First-principles data

When LuPtSn (Pnma) is calculated with DFT-r2SCAN, the ρ_calc is 12.85 g/cm3, the energy above the convex hull of competing phases is 39 meV atom⁻¹, the atomization energy per atom is 5.48 eV atom⁻¹ and the total DOS at the Fermi energy is 0.40 per eV per atom.